Simulation summary

zincblende InAs (space group F-43m, No. 216), tungsten interstitial defect / r2SCAN+rVV10 with HSE06 band edges (remark: a lower state may be missing; spin-orbit coupling matters here, and is left out; less sure for a partly filled d or f shell; this method missed its lab check) / transition level above valence band (+3/+2) 0.38 eV / transition level below conduction band (+3/+2) 0.04 eV
β-ZrF4(100), reaction Zr* + F* + Si(CH3)3(OCH3)(g) → Zr(OCH3)* + SiF(CH3)3(g) at a top Zr atom (originally bonded to 6 F), 1.54 nm² cell / rev-vdW-DF2//r2SCAN+rVV10 (remark: not checked against measurements) / reaction energy of the ligand's uptake -0.58 eV
α-quartz SiO2 (space group P3221), Mg on Si's site, net spin 1 μB at charge -1 and 0 μB at charge -2 / HSE06 hybrid DFT / transition level above valence band (-1/-2) 3.02 eV / transition level below conduction band (-1/-2) 4.80 eV
Σ3 (112)[1-10] symmetric tilt grain boundary in fcc Ir / RPBE (remark: the same calculation in r2SCAN missed its lab check) / grain boundary energy 0.906 J/m²
Ti2AlC (space group P63/mmc), O migration by the interstitial mechanism, at the highest saddle for diffusion in three dimensions, O next to 1 Al and 3 Ti, host C displaced off the lattice sites / r2SCAN meta-GGA / shortest O-Al distance 1.74 Å / shortest O-Ti distance 1.95 Å / distance of O from the nearest ideal Al site (an occupied one) 1.43 Å / distance of O from the nearest vacated C site 2.6 Å
β-Si3N4, silicon-site tin, charge state 0, orientational average / r2SCAN + T-matrix and Boltzmann transport (remark: this method missed its lab check; may not be converged in the phonon mesh; this method makes the pure crystal's conductivity far too high; a defect's relative effect may be much too large) / threshold defect concentration (lowering the lattice thermal conductivity at 300 K by 10%) 2.1e+18 cm⁻³ / threshold defect concentration (lowering the lattice thermal conductivity at 300 K by 50%) 3.7e+19 cm⁻³
body-centered cubic Rb, crystal structure from r2SCAN / LAK / mean Fermi velocity 8.02 ×10⁵ m/s
one Pd atom on free-standing graphene with a divacancy whose 4 rim atoms are alternately substituted by N and O, in its adsorbed configuration / r2SCAN+rVV10 / Bader charge of Pd 0.45 e / shortest Pd-N distance 2.16 Å
a-Al2O3 with a surface OH coverage of 7.2 per nm², MoCl5 adsorbed on a full inhibitor layer of aniline (bound by aniline + OH* → C6H6N* + H2O; 4.5 per nm²), less one molecule per cell,, 1.11 nm² periodic slab, gas held at 10 Pa / transition-state theory on rev-vdW-DF2//r2SCAN+rVV10 (remark: not checked against measurements; one patch of a glass that a learned potential made; the adsorbed precursor has a lower state, perhaps behind a barrier; the slab has a lower form; with estimated vibrations) / log10 of the equilibrium fractional coverage by the intact molecule, ignoring reactions (400 °C) -8.9
Cr substitutional at the S site of freestanding single-layer 2H-MoS2 / HSE06 hybrid DFT (remark: a hybrid suits the metal reservoir poorly; not checked against measurements) / formation energy when neutral (from bcc Cr and α-S) 3.21 eV
m-HfO2, copper interstitial defect, most stable configuration on the diffusion path / DFT (PBEsol) (remark: not checked against measurements) / relaxation volume (charge +1, Fermi level at the valence band top) 5.3 Å³ / relaxation volume (charge +1, Fermi level at the conduction band bottom) 6.8 Å³
adlayer of cod on Si-terminated IrSi(011) (axes b < a < c), 1.57 nm² cell, cod: 1,5-cyclooctadiene / optB88-vdW//rev-vdW-DF2 (remark: not checked against measurements; a forced packing, past saturation) / mean adsorption energy per adsorbate (negative if bound) (4.4 per nm²) -0.04 eV
gas-phase reaction TiCl3(NEt2) → TiHCl3 + EtN=CHMe / transition-state theory on r2SCAN-D4//PBE0-D3(BJ) (remark: not checked against measurements; the saddle lies below the separated products) / log10 of the high-pressure rate constant in s⁻¹ (200 °C) -8.8 / log10 of the high-pressure rate constant in s⁻¹ (300 °C) -4.9 / log10 of the high-pressure rate constant in s⁻¹ (400 °C) -2.2
polar orthorhombic (Pca21) Hf0.5Zr0.5O2 with Ca on 3.12% of the cation sites and compensating vacancies on 1.56% of the O sites, clamped to the polar phase's (001) plane at 0% biaxial strain, in its own lowest orientation, one quasi-random Zr16Hf15CaO63 cell / r2SCAN+rVV10 / effective coordination number of Ca 6.0 / mean bond length of Ca 2.298 Å / effective coordination number of Hf 6.7 / mean bond length of Hf 2.129 Å / effective coordination number of Zr 6.6 / mean bond length of Zr 2.143 Å
CH3Br/Mo(111) adsorption system / detailed balance with unit sticking on r2SCAN+rVV10//rev-vdW-DF2 (remark: the same calculation in rev-vdW-DF2 missed its lab check on binding energies) / log10 of the desorption rate constant in s⁻¹ (200 °C) 5.9 / log10 of the desorption rate constant in s⁻¹ (300 °C) 7.3 / log10 of the desorption rate constant in s⁻¹ (400 °C) 8.3
the aqueous cleavage of the Si-Sb bond of SiH2(OH)-SbH2 (a cluster model of antimony-doped silicon) by HF, 3 further explicit waters, etchant at 1 mol/L, associative path / ωB97M-V/SMD//B3LYP-D4 (remark: this method missed its lab check) / Gibbs energy of the reactant complex relative to the separated reactants (25 °C) 22.9 kJ/mol / Gibbs energy of the first transition state relative to the separated reactants (Si-F forms and 2 H transfers, 25 °C) 55.8 kJ/mol / Gibbs energy of the first intermediate relative to the separated reactants (adduct, 25 °C) 48.5 kJ/mol / Gibbs energy of the second intermediate relative to the separated reactants (with the bond broken and a new group on the center, 25 °C) 30.0 kJ/mol / Gibbs energy of the product complex relative to the separated reactants (25 °C) -73.0 kJ/mol
2H-WS2 (space group P6_3/mmc, No. 194), tungsten-site hafnium / r2SCAN+rVV10 with HSE06 band edges / zero phonon line (hole capture at charge -2) 0.82 eV / relaxation energy (hole capture at charge -2) 0.01 eV / emission width at 300 K (hole capture at charge -2) 0.05 eV
pre-reaction complex of the gas-phase reaction MoOCl4 + C6H5OH → MoO(OC6H5)Cl3 + HCl, singlet; second reactant: a molecular model of a phenolic hydroxyl; surface modeled: an oxidised carbon mask, or a resist / PW6B95-D3(BJ)//ωB97X-D3(BJ) (remark: not checked against measurements) / enthalpy at 298 K relative to the separated reactants -49.6 kJ/mol
Si-doped polar orthorhombic HfO2 (Pca2₁) with Si on 6.25% of cation sites, (001) film with εxx = εyy = +1% in the film plane, one Hf30Si2O64 SQS supercell, all polar units switched together via the tetragonal phase / DFT (PBEsol) (remark: not checked against measurements; the polar phase is strongly distorted; the tetragonal structure is distorted) / energy of the reversed state relative to the start, with the dopants left in place 12.7 meV per formula unit / spontaneous polarization (half the charge switched along c) 36.7 μC/cm²
Ru(CH3C(CH)CHC(CH2)CH3) moiety bound to the (10-15) face of elemental ruthenium / rev-vdW-DF2 / shortest bond from adsorbate Ru to surface Ru 2.45 Å / shortest bond from adsorbate C to surface Ru 2.16 Å / Ru-C bond length within the adsorbate 2.05 Å / longest C-C bond length within the adsorbate 1.51 Å
O_ad on CoSi(100) (mixed Co/Si termination), 1.3 O/nm², most stable site / RPBE on rescaled rev-vdW-DF2 geometries (remark: the same calculation in rev-vdW-DF2 missed its lab check on pure metals; the clean slab may be magnetic) / adsorption energy (O taken from gaseous H2O minus H2, negative if exothermic) -0.12 eV
bare Cu(111), RuO4 adsorbed on a full inhibitor layer of 1-hexyne (bound by BuCCH → C6H9* + ½ H2; 6.1 per nm²), 1.48 nm² cell / transition-state theory on rev-vdW-DF2//r2SCAN+rVV10 (remark: not checked against measurements; each molecule is taken to wait as the bound ion; it binds more strongly between the inhibitors; the adsorbed precursor is ionized, so this holds only at about one per cell; with estimated vibrations) / Arrhenius activation energy of molecular desorption (250 °C) 0.83 eV / log10 of the rate constant of molecular desorption in s⁻¹ (150 °C) 5.5 / log10 of the rate constant of molecular desorption in s⁻¹ (250 °C) 7.4 / log10 of the rate constant of molecular desorption in s⁻¹ (350 °C) 8.7
Si(110) surface with each topmost Si atom bonded to one F atom, etch step (*Si)(*SiF)2SiF + H2O(g) → (*Si)(*SiF)SiF(OH) + *SiHF (H2O breaking the Si-Si chain bond), 1.25 nm² supercell / RPBE//r2SCAN+rVV10 (remark: r2SCAN+rVV10 missed its lab check on barriers) / activation barrier (from the adsorbed state) 3.01 eV / transition-state energy (relative to the separated reactants) 3.03 eV / reverse barrier 2.37 eV
reaction Ni(Me-amd)2* + H* → Ni(Me-amd)* + HMe-amd* on Ni/Si-terminated NiSi(111), HMe-amd: N,N'-dimethylacetamidine, Me-amd: N,N'-dimethylacetamidinate / harmonic transition-state theory on RPBE//rev-vdW-DF2 / log10 of the forward rate constant in s⁻¹ (200 °C, per site at unit coverages) -1.6 / log10 of the forward rate constant in s⁻¹ (300 °C, per site at unit coverages) 1.1 / log10 of the forward rate constant in s⁻¹ (400 °C, per site at unit coverages) 3.1 / log10 of the backward rate constant in s⁻¹ (300 °C, per site at unit coverages) -7.9
amorphous indium gallium zinc oxide with an atomic ratio of In:Ga:Zn = 4:1:1, O vacancy holding one H (charge 0; with one electron trapped on metals) / HSE06 on r2SCAN geometries (remark: not checked against measurements; a learned potential made the glass; such forms are almost never the stable ones; most sites may ionize in a larger cell; some sites aren't minima in HSE06; some sites ionize in HSE06) / standard deviation of the whole ESR pattern from In, Ga and H hyperfine splittings (mean over 7 sites) 238.5 mT / standard deviation of the whole ESR pattern from In, Ga and H hyperfine splittings (lowest of 7 sites) 82.7 mT / standard deviation of the whole ESR pattern from In, Ga and H hyperfine splittings (highest of 7 sites) 502.1 mT / scatter (1σ) of the standard deviation of the whole ESR pattern from In, Ga and H hyperfine splittings (over 7 sites) 152.7 mT
gaseous Mo(PMe3)2, name: bis(trimethylphosphine)molybdenum / binary-encounter-Bethe (BEB) theory on Hartree-Fock orbitals with an ωB97M-V threshold (remark: not checked against measurements; Hartree-Fock's electronic state may differ from DFT's) / total electron-impact ionization cross section at 50 eV 31.8 Å² / total electron-impact ionization cross section at 70 eV 32.3 Å² / total electron-impact ionization cross section at 100 eV 30.6 Å² / total electron-impact ionization cross section at 200 eV 23.4 Å² / total electron-impact ionization cross section at 500 eV 13.4 Å² / total electron-impact ionization cross section at 1000 eV 8.02 Å²
gaseous Si(OMe)3(OiPr), name: isopropoxytrimethoxysilane / ωB97X-D3(BJ) / zero-point energy 6.250 eV
Mo_Ti substitutional defect in amorphous TiSi, averaged over sites / r2SCAN meta-GGA (remark: not checked against measurements; a learned potential made the glass; sites were chosen for an easy hop of the host's atom) / binding energy to a neighbouring Ti vacancy (positive if they attract) -0.07 eV / barrier to hop into a neighbouring Ti vacancy 1.15 eV / activation energy of the vacancy hop relative to Ti's own (barrier difference less binding) 0.36 eV
cubic Al (space group Fm-3m, No. 225), free-standing (110) nanofilm (thickness 1.83 nm), 13 atomic layers thick, [1-10] transport at 300 K, states projected onto atom-centered spheres / r2SCAN meta-GGA / share of the ballistic conductance (layer 7 from the top) 7.4 %
cubic In2O3, indium-site nickel, 6-coordinate In site, mean In–O bond length 2.18 Å, spin-only moments 0 μB (charge +1) and 1 μB (charge 0) / DD-r2SCAN + one-dimensional multiphonon theory with HSE06 coupling (remark: a lower electronic state was found; from an extrapolated curve; other routes probably dominate; depends on where the coupling is taken; such values missed their lab check badly, and real capture can be far faster) / direct multiphonon capture cross-section at 300 K (electron capture at charge +1) 3.5e-18 cm²
loss of Cl⁻ from Al(SiH3)Cl2 on gas-phase electron attachment to leave neutral Al(SiH3)Cl / PBE0-D3(BJ)//ωB97X-D3(BJ) (remark: not checked against measurements) / thermochemical threshold energy at 0 K 1.34 eV
wurtzite AlN containing 8.33 at.% boron relative to total cations, film orientation (0001), -1% biaxial strain, Al44B4N48 simulation cell, one quasi-random structure / r2SCAN+rVV10 (remark: not checked against measurements) / longitudinal sound speed along c at open circuit 11.43 km/s